{"formula": "ZrTi2Ge", "sg": "Cmcm, No. 63", "xc": "r2SCAN", "4p-projected electron count per Ge site in the occupied bands": 3.3, "occupied Ge 4p band centre relative to E_F [eV]": -2.79}
{"formula": "V3Fe4", "sg": "R-3", "xc": "r2SCAN", "density of electronic states at ε_F [per eV per atom]": 0.64}